Crystal	Space group	Theory	Result
GdPtBi	F-43m	r²SCAN+rVV10	average QTAIM atomic volume of Gd 18.2 Å³; average QTAIM atomic volume of Pt 27.0 Å³; average QTAIM atomic volume of Bi 30.4 Å³
BaPtAuAs2	P4/nmm	r2SCAN	average QTAIM atomic volume of Ba 24.1 Å³; average QTAIM atomic volume of Pt 22.6 Å³; average QTAIM atomic volume of Au 23.0 Å³; average QTAIM atomic volume of As 20.0 Å³
Cm₂Sn₂O₇	Fd3̄m, No. 227	r2SCAN	average QTAIM atomic volume of Cm 17.0 Å³; average QTAIM atomic volume of Sn 10.1 Å³; average QTAIM atomic volume of O 13.4 Å³
kermesite (Sb2OS2)	P-1	r²SCAN+rVV10	average QTAIM atomic volume of Sb 21.3 Å³; average QTAIM atomic volume of O 13.8 Å³; average QTAIM atomic volume of S 27.4 Å³
Br₄Cl₃TeV₃	P1, No. 1	r²SCAN+U+rVV10	average QTAIM atomic volume of V 10.4 Å³; average QTAIM atomic volume of Te 36.1 Å³; average QTAIM atomic volume of Br 32.5 Å³; average QTAIM atomic volume of Cl 28.7 Å³
Hf2ZrInB	P4/mmm	r2SCAN	average QTAIM atomic volume of Hf 16.8 Å³; average QTAIM atomic volume of Zr 16.1 Å³; average QTAIM atomic volume of In 31.5 Å³; average QTAIM atomic volume of B 16.7 Å³
Rb2PbF6	P-3m1	r2SCAN	average QTAIM atomic volume of Rb 24.8 Å³; average QTAIM atomic volume of Pb 12.9 Å³; average QTAIM atomic volume of F 15.8 Å³
antiperovskite CInSc₃	Pm3̄m, No. 221	r2SCAN	average QTAIM atomic volume of Sc 11.8 Å³; average QTAIM atomic volume of In 40.1 Å³; average QTAIM atomic volume of C 18.1 Å³
Ca7Sn3N2	Cmmm	r2SCAN	average QTAIM atomic volume of Ca 14.8 Å³; average QTAIM atomic volume of Sn 48.0 Å³; average QTAIM atomic volume of N 20.5 Å³
CaYCuSeS2	Cmcm	r2SCAN	average QTAIM atomic volume of Ca 14.1 Å³; average QTAIM atomic volume of Y 14.3 Å³; average QTAIM atomic volume of Cu 13.5 Å³; average QTAIM atomic volume of Se 30.6 Å³; average QTAIM atomic volume of S 29.4 Å³
Ni₁₇Y₂	R3̄m, No. 166	r2SCAN	average QTAIM atomic volume of Y 13.9 Å³; average QTAIM atomic volume of Ni 12.1 Å³
Fe₂S₄V	Cm, No. 8	r2SCAN	average QTAIM atomic volume of Fe 9.9 Å³; average QTAIM atomic volume of V 9.5 Å³; average QTAIM atomic volume of S 21.6 Å³
Sc5S6	C2/m	r2SCAN	average QTAIM atomic volume of Sc 10.4 Å³; average QTAIM atomic volume of S 26.2 Å³
AgOPrSe	P4/nmm, No. 129	r2SCAN	average QTAIM atomic volume of Ag 19.1 Å³; average QTAIM atomic volume of Pr 18.6 Å³; average QTAIM atomic volume of O 13.4 Å³; average QTAIM atomic volume of Se 28.1 Å³
ScSi₄TiZr₄	P4/m, No. 83	r2SCAN	average QTAIM atomic volume of Sc 12.1 Å³; average QTAIM atomic volume of Zr 16.5 Å³; average QTAIM atomic volume of Ti 13.8 Å³; average QTAIM atomic volume of Si 22.7 Å³
CaGaMgPt	Cmc2₁, No. 36	r2SCAN	average QTAIM atomic volume of Ca 14.5 Å³; average QTAIM atomic volume of Mg 8.1 Å³; average QTAIM atomic volume of Pt 34.5 Å³; average QTAIM atomic volume of Ga 25.3 Å³